Calculated properties

compound & symmetry & theory & result \\
\hline
GaAuGeTeSe$_3$ & P1, no. 1 & PBE & density 6.070 g/cm³; mean distance to the nearest neighbour 2.497 Å; lattice constant a 5.806 Å; lattice constant b 5.954 Å; lattice constant c 6.814 Å; mean distance from Se to its 3 nearest neighbours 2.521 Å \\
MoS$_3$ & P4/ncc, no. 130 & r²SCAN+D3(BJ) & density 3.389 g/cm³; mean distance to the nearest neighbour 2.144 Å; lattice constant a 5.773 Å; lattice constant c 11.30 Å; mean distance from Mo to its 5 nearest neighbours 2.292 Å \\
Al6Sb5P & Cm & PBE & density 3.901 g/cm³; mean distance to the nearest neighbour 2.567 Å; lattice constant a 7.473 Å; lattice constant b 12.95 Å; lattice constant c 7.473 Å; β of the conventional cell 109.4 ° \\
KTlTiF6 & P3m1 & r2SCAN & density 4.862 g/cm³; mean distance to the nearest neighbour 2.096 Å; lattice constant a 5.830 Å; lattice constant c 4.702 Å; mean distance from K to its 12 nearest neighbours 2.953 Å; mean distance from Tl to its 12 nearest neighbours 2.959 Å \\
Ni$_8$Hf$_2$As$_3$P & Amm2, no. 38 & r2SCAN & density 10.08 g/cm³; mean distance to the nearest neighbour 2.341 Å; lattice constant a 3.664 Å; lattice constant b 9.874 Å; lattice constant c 9.860 Å; mean distance from As to its 6 nearest neighbours 2.330 Å \\
Zn$_3$HgTe$_2$Se$_2$ & Cm, no. 8 & r2SCAN & density 6.186 g/cm³; mean distance to the nearest neighbour 2.563 Å; lattice constant a 15.76 Å; lattice constant b 4.234 Å; lattice constant c 7.339 Å; β of the conventional cell 117.4 ° \\
ZnHg$_2$MgTe$_4$ & I$\bar{4}$, no. 82 & LDA & density 6.591 g/cm³; mean distance to the nearest neighbour 2.673 Å; lattice constant a 6.305 Å; lattice constant c 12.69 Å; mean distance from Hg to its 4 nearest neighbours 2.795 Å \\
Ge2SeS & Pmc21 & rev-vdW-DF2 & density 4.795 g/cm³; mean distance to the nearest neighbour 2.487 Å; lattice constant a 3.786 Å; lattice constant b 4.352 Å; lattice constant c 10.77 Å; mean distance from Se to its 3 nearest neighbours 2.596 Å \\